First-principles data

compound	theory	remark	result
Ti2InN(10-10)/ZrSiO4(110) contact	r²SCAN+rVV10 with HSE06 band edges	this method failed a lab check: a barrier's change between two metals on one substrate	electron barrier 1.35 eV; hole barrier 5.14 eV
AlGaN2(0001) covered by ZrGe2	r²SCAN with HSE06 band edges	this method failed its lab check	electron barrier 1.58 eV; hole barrier 2.61 eV
Co(0001) on C(110) (diamond structure)	r²SCAN+rVV10 with HSE06 band edges	-	electron barrier 4.11 eV
MoB on GaAs(110)	r²SCAN with HSE06 band edges	this method failed its lab check	electron barrier 0.45 eV; hole barrier 0.78 eV
CdZnTe2(001) covered by Rh	r²SCAN with HSE06 band edges	this method failed a lab check: a barrier's change between two contacts on one III–V crystal; this method failed a lab check: a barrier's change between two nitrides or other such compounds on Si or Ge	electron barrier 0.89 eV; hole barrier 0.59 eV
Al(111)/MgMoN2(0001) contact	r²SCAN+rVV10 with HSE06 band edges	this method failed a lab check: a barrier's change between two metals on one substrate	electron barrier 1.47 eV; hole barrier -0.19 eV
monolayer PtS2 contacted by WSi2(110)	r²SCAN+rVV10 with HSE06 band edges	the sheet didn't stay whole; this method failed a lab check: a barrier's change between two contacts, against spectra	electron barrier 1.453 eV; hole barrier 1.197 eV
TaC on InGaP2(110)	r²SCAN with HSE06 band edges	this method failed a lab check: a barrier's change between two contacts on one III–V crystal; this method failed a lab check: a barrier's change between two nitrides or other such compounds on Si or Ge	electron barrier 0.52 eV; hole barrier 1.22 eV